Simulation summary

Compound, Case, Theory, Remark, Bond-averaged F-Ge ICOHP for added F atoms with Ge coordination number 1 [eV], Mean fluorine–germanium bond order (ICOBI) for added fluorine bound to 1 Ge
"Ge(100)-(2×1), with one OH and one H on each dimer, and every OH on the same side of the row, after replacing 1.6 OH per nm² by F", 1.28 nm² cell, r2SCAN+rVV10, from a provisional projection, -6.70, 0.66